crystal; functional; remark; n-type Schottky barrier height [eV]; p-type Schottky barrier height [eV]
ZnSb2O6 (100) [P4_2/mnm] covered by Na (100) [Im-3m]; r²SCAN+rVV10 with HSE06 band edges; this method failed a lab check: a barrier's change between two metals on one substrate; -0.426; 3.24